otherwise H-covered Si(110), reaction AsH2C(CH3)3(g) → AsHC(CH3)3* + H* (dissociative adsorption) at two top atoms that face each other across a trough (bare Si and bare Si), 1.25 nm² cell by r2SCAN+rVV10 -> new As-Si bond length in the product 2.40 Å, new H-Si bond length in the product 1.49 Å